Calculated properties

r2SCAN+rVV10//rev-vdW-DF2 predicts that the reaction Mo((CH3)3CN)2(N(CH3)2)2* → Mo((CH3)3CN)(N(CH3)2)2* + (CH3)3CN* on Mo(110) precovered with 1.7 N(CH3)2 per nm² (slab cell with a surface area of 1.75 nm²) (remark: the same calculation in rev-vdW-DF2 missed its lab check on clean surfaces' barriers) has a transition-state energy relative to the adsorbed reactant of 0.14 eV, an energy of the activated complex relative to the reactant in the gas phase of -4.51 eV and a change in apparent activation energy relative to the clean surface, both measured from the gas phase of 0.31 eV.
r2SCAN+rVV10 predicts that the reaction HF(g) → HF(surface, split or whole) on rearranged form of amorphous HfO2 with F, after adsorbing 1.7 HF per nm² (1.20 nm² cell) (remark: not checked against measurements; a rebuilt layer, which a real surface needn't reach; one patch of a glass that a learned potential made) has an integral reaction energy at this coverage, averaged from zero coverage of -1.41 eV and an incremental reaction energy, averaged from 0.8 per nm² up to this coverage of -1.39 eV.
HSE06 on r2SCAN geometries predicts that a Zn atom (neighbours O at 1.90, 1.91 and 2.03 Å; H at 1.80 Å; nearest metal Ga at 3.07 Å; 1.8 Å from the defect) at an O vacancy holding one H (charge +1; as H on metal; the missing O was bonded to 1 In, 1 Ga and 1 Zn; nearest metals Zn at 1.9 Å, Ga at 2.0 Å, In at 2.2 Å, Ga at 2.6 Å and Ga at 2.9 Å) in amorphous InGaZnO4 (remark: such values missed their lab check; a learned potential made the glass) has a ⁶⁷Zn NQCC (C_Q) of 19.6 MHz and an EFG tensor asymmetry of 0.87.
r2SCAN+rVV10//PBE0-D3(BJ) predicts that the gas-phase reaction Al(CH3CH(CH2)CH3)2(iPr-amd) → Al(CH3CH(CH2)CH3)(iPr-amd) + CH3CH(CH2)CH3 (iPr-amd: N,N'-diisopropylacetamidinate) (remark: not checked against measurements) has a ΔHr(T = 298 K) of 312.2 kJ/mol.